Mg₂Au₃Bi(101) (space group P4/mmm, No. 123), 12.7 Å film by r²SCAN+SOC => density of states within about 0.2 eV of the Fermi energy 0.417 states/eV per atom
WC-type RuB(112̄0), 7.1 Å film by optPBE-vdW => density of states within about 0.2 eV of the Fermi energy 0.614 states/eV per atom
TaWMo2 (space group Immm), (010) surface, 6.7 Å film by LDA => density of states within about 0.2 eV of the Fermi energy 1.036 states/eV per atom
Bi₃Se₄ (space group R3̄m, No. 166), isolated sheet, 1 layer by rev-vdW-DF2 => density of states within about 0.2 eV of the Fermi energy 0.335 states/eV per atom
V₃Cr₂Ru(101) (space group P4/mmm, No. 123), 11.0 Å film by GAM => density of states within about 0.2 eV of the Fermi energy 0.979 states/eV per atom
Zr₂SbP (space group P6₃/mmc, No. 194) by vdW-DF-cx => density of states within about 0.2 eV of the Fermi energy 0.258 states/eV per atom
SrCa₂Al(110) (space group P4/mmm, No. 123), 8.0 Å film by vdW-DF3-opt2 => density of states within about 0.2 eV of the Fermi energy 1.061 states/eV per atom
SrPdAl₃(100) (space group I4mm, No. 107), 10.8 Å film by optB88-vdW (remark: doubtful) => density of states within about 0.2 eV of the Fermi energy 0.548 states/eV per atom
GdSi (space group Pnma, No. 62) by HSE06 => density of states within about 0.2 eV of the Fermi energy 0.494 states/eV per atom, spin polarisation in the vicinity of the Fermi level -21.19 %, highest spin magnetic moment among all atomic sites 7.212 Bohr magnetons
HfIrAl₂(010) (space group Cmcm, No. 63), 9.6 Å film by HSE06 => density of states within about 0.2 eV of the Fermi energy 0.335 states/eV per atom
Ir₃Sn₄, film, in (101̄1) orientation,, about 7 Å thick, with Pb for the outermost Sn by BEEF-vdW (remark: doubtful) => density of states within about 0.2 eV of the Fermi energy 0.526 states/eV per atom
Zr₃IrNi₂Zn₃ (space group P6̄2m, No. 189) by LDA => density of states within about 0.2 eV of the Fermi energy 0.759 states/eV per atom
TaCu₂Al(110) (space group P4mm, No. 99), 8.0 Å film by r²SCAN => density of states within about 0.2 eV of the Fermi energy 0.554 states/eV per atom
Mn3B4 (space group Immm), (100) surface, 4.4 Å film by PBEsol (remark: doubtful) => density of states within about 0.2 eV of the Fermi energy 0.739 states/eV per atom, spin polarisation in the vicinity of the Fermi level -30.08 %, highest spin magnetic moment among all atomic sites 2.650 Bohr magnetons
In5Sn (space group R32), (10-10) surface, 6.6 Å film by PBEsol => density of states within about 0.2 eV of the Fermi energy 0.485 states/eV per atom
TaPd₃, film, in (101̄0) orientation,, about 14 Å thick ({10-10} on the underlying hexagonal axes), with Pt for the outermost Pd by WC => density of states within about 0.2 eV of the Fermi energy 0.574 states/eV per atom
Pd₆NiAl₂(010) (space group Fmmm, No. 69), 10.3 Å film by PBEsol => density of states within about 0.2 eV of the Fermi energy 0.729 states/eV per atom
Ag₈Al(100) (space group I4/mmm, No. 139), 12.8 Å film by HSE06 (remark: doubtful) => density of states within about 0.2 eV of the Fermi energy 0.240 states/eV per atom
TiV₂Mo (space group Fm3̄m, No. 225) by r²SCAN+SOC => density of states within about 0.2 eV of the Fermi energy 1.726 states/eV per atom, average band velocity magnitude at EF 3.631 10⁵ m/s
Ca₂In₂Bi₃ (space group C2/m, No. 12) by r²SCAN+D3(BJ)+SOC => density of states within about 0.2 eV of the Fermi energy 0.282 states/eV per atom
Pd (space group Fm3̄m, No. 225) by r²SCAN+rVV10 => density of states within about 0.2 eV of the Fermi energy 2.163 states/eV per atom, average band velocity magnitude at EF 2.933 10⁵ m/s
MoAl₂(001) (space group Cmcm, No. 63), 9.2 Å film by r²SCAN+D3(BJ) => density of states within about 0.2 eV of the Fermi energy 0.646 states/eV per atom
NbW₄(110) (space group C2/m, No. 12), 4.2 Å film by PBEsol => density of states within about 0.2 eV of the Fermi energy 0.962 states/eV per atom
Sr₅Si₄(010) (space group C2/m, No. 12), 9.6 Å film by r²SCAN+D3(BJ)-ATM => density of states within about 0.2 eV of the Fermi energy 0.492 states/eV per atom
MgLa2P2 (space group P4/mbm) by HSE12s => density of states within about 0.2 eV of the Fermi energy 0.134 states/eV per atom
HfCu2Al (space group P63/mmc), (10-10) surface, 3.6 Å film by HSE03 => density of states within about 0.2 eV of the Fermi energy 0.718 states/eV per atom
SrCaCu₂P₂ (space group P3̄m1, No. 164) by PBEsol => density of states within about 0.2 eV of the Fermi energy 0.147 states/eV per atom, modulus of rigidity (Hill average) 52.66 GPa, Young's modulus E in the Hill approximation 128.9 GPa, elastic tensor component C11 182.3 GPa, elastic tensor component C12 42.83 GPa, elastic tensor component C13 43.85 GPa
TaCu (space group P4/nmm), (100) surface, 11.1 Å film by r²SCAN+SOC => density of states within about 0.2 eV of the Fermi energy 0.717 states/eV per atom
Pd4BiAs3 (space group Imm2), (010) surface, 18.0 Å film by HSE12s => density of states within about 0.2 eV of the Fermi energy 0.403 states/eV per atom
ZrIrP(100) (space group Pnma, No. 62), 6.5 Å film by r²SCAN => density of states within about 0.2 eV of the Fermi energy 0.364 states/eV per atom
Ni₃GeSi(112̄0) (space group P6̄m2, No. 187), 5.7 Å film by mBEEF => density of states within about 0.2 eV of the Fermi energy 0.527 states/eV per atom
ZrMoS₂Te₂ (space group Cm, No. 8) by rVV10 => density of states within about 0.2 eV of the Fermi energy 0.757 states/eV per atom, modulus of rigidity (Hill average) 17.79 GPa, Young's modulus E in the Hill approximation 46.59 GPa, Poisson's ratio (Voigt–Reuss–Hill average) 0.310